HSE06 run on Sc₂IrBiO₈ (space group Cmmm, No. 65), point defect Fᵢ (q = 0), 24-atom supercell (remark: not the ground state) finished: computed largest energy gap near the Fermi level = 0.421 eV, computed gap between the highest occupied and lowest unoccupied levels = 0.000 eV, cell spin magnetic moment = 3 Bohr magnetons, max. atomic spin moment m_s = 0.928 Bohr magnetons